Compound; Symmetry; Case; Theory; Remark; Result
tetragonal SrPdCuGe2(100) surface; No. 119; 6.5 Å thick film; LDA; doubtful: it includes the strain energy of another functional's geometry; surface energy 1.18 J/m²
monoclinic Ta4Nb2C5; No. 12; -; PBEsol; -; density of states within about 0.4 eV of the Fermi level 0.339 states/eV per atom
PdAl4Si; R-3m; (11-20) surface, 8.5 Å film; mTASK; doubtful; density of states within about 0.2 eV of the Fermi level 0.287 states/eV per atom
rhombohedral LiLuTe2; No. 166; -; PET-OMAD-S (machine-learned potential); -; volume 26.7 Å³ per atom
orthorhombic MgZn2S2Se; No. 44; -; PET-OMat-S (machine-learned potential); -; volume 22.3 Å³ per atom
α-cobalt metal(0001) surface; No. 194; 6.0 Å thick film; PBEsol; -; "density of states within about 0.2 eV of the Fermi level 1.174 states/eV per atom; spin polarisation near the Fermi level -74.03 %; largest spin moment on one atom 1.652 μB; orbital moment of the most magnetic element 0.076 μB"
orthorhombic lithium metathiogermanate (Li2GeS3); No. 44; -; PBEsol; -; mean electron effective mass 0.42 electron masses
monoclinic BaCuCrTe3(010) surface; No. 11; 4.2 Å thick film; optB88-vdW; -; net magnetic moment 0.50 μB per atom
tetragonal MgHg2MnTe4; No. 115; -; MACE-MPA-0 (machine-learned potential); -; volume 35.4 Å³ per atom
orthorhombic CaPdO3; No. 63; neutral Ca vacancy (VCa), cell size N_atoms = 30; PBEsol; -; "net spin moment of the cell 2 μB; largest spin moment on one atom 0.249 μB"
trigonal BaSc2S3(11-20) surface; No. 164; 3.8 Å thick film; r²SCAN+SOC; -; surface energy 0.69 J/m²
cubic CrMn2Si(110) surface; No. 225; 9.8 Å thick film; r2SCAN; doubtful; work function 4.87 eV
cubic FeNbF6; No. 225; neutral Nb vacancy (VNb), cell size N_atoms = 32; r2SCAN; -; "net spin moment of the cell 17 μB; largest spin moment on one atom 3.802 μB"
tetragonal ordered Hf0.5Zr0.5Ga3; No. 123; -; PBEsol; -; density of states within about 0.4 eV of the Fermi level 0.390 states/eV per atom
AsP3; P-1; -; vdW-DF2; -; volume 24.1 Å³ per atom
trigonal Cd6S2SeTe3; No. 156; neutral Se-on-Te antisite defect (SeTe) (site 1 of 3), cell size N_atoms = 36; LDA; -; calculated gap between filled and empty levels 0.000 eV